- Co$_3$Rh$_5$ (P4/mmm): PBEsol density 11.59 g/cm³, average nearest-neighbour interatomic distance 2.544 Å, unit-cell edge length a 2.629 Å, c 14.33 Å, mean distance d$_{avg}$ of the 12 nearest atoms from the Rh site 2.612 Å
- PdScSn (P$\bar{6}$2m), +1% uniaxial strain along [0001]: PET-OMat-S (machine-learned potential) strain energy 0.495 meV per atom, longitudinal stress in uniaxial tension (+) or compression (−) 0.793 GPa
- FePtNi3 (Cmcm): PBEsol electronic DOS in a window of about ±0.2 eV centered on the Fermi energy 0.954 states/eV per atom, spin polarisation of the electronic states near the Fermi level -56.42 %, maximum local spin moment 2.881 Bohr magnetons
- TiB (Pnma): PET-MAD-S 1.6 (machine-learned potential) bulk modulus B 167 GPa
- Ni2CuSn (Amm2), on the lattice of Ni2AgSn: SCAN computed E$_{gap}$ 0.00 eV
- hexagonal SrNiO3 (P63/mmc), +2.4% biaxial strain in the (11-20) plane: AM05 (remark: doubtful) electron band mass 1.30 m0
- BCoNi (Aem2), -1.5% biaxial strain in the (100) plane: PBEsol unit-cell edge length a 7.057 Å, unit-cell parameter b 4.087 Å, c 6.868 Å, density 8.614 g/cm³, average nearest-neighbour interatomic distance 2.079 Å, shortest B nearest-neighbour distance 2.043 Å
- CN$_4$Nb$_5$ (R$\bar{3}$m), at 1.5 GPa: PBEsol (remark: doubtful) electronic DOS in a window of about ±0.2 eV centered on the Fermi energy 0.479 states/eV per atom
- CoSn$_2$ (cobalt distannide) (I4/mcm), +1.6% biaxial strain in the (100) plane, other dimensions held: SevenNet-l3i5 (machine-learned potential) strain energy 5.864 meV per atom, direction-averaged in-plane stress σ$_{ip}$ (positive for tension) 2.989 GPa
- Al$_2$EuPt (R$\bar{3}$m): HSE06 magnetization M 1.92 Bohr magnetons per atom
- Pb$_3$S$_2$Se (P6$_3$/mmc): PET-OMat-S (machine-learned potential) (remark: without LO-TO splitting) highest optical phonon frequency at Γ 203 cm^-1
- Ag6Cu (C2/m): PBEsol (remark: doubtful) electronic DOS in a window of about ±0.2 eV centered on the Fermi energy 0.247 states/eV per atom